First-principles data

formula  space group  theory  result
CdPb₂Cl₂F₄  I4/mmm  r2SCAN+rVV10  density ρ 7.08 g/cc; energy above the lowest-energy combination of other phases 12 meV atom⁻¹; crystal binding energy relative to isolated atoms 3.75 eV/atom
marcasite-type ruthenium diarsenide(101) surface  -  r2SCAN+rVV10  γ_surf 1.65 J/m^2
NV⁻ defect in diamond strained by (−0.28, −0.28, +0.14)%  -  ΔSCF r2SCAN with transition dipole from the orbitals  radiative lifetime 19.6 ns
Ba₅Te₂O₁₁  C2/m  r2SCAN+rVV10  ΔEf -2.47 eV/atom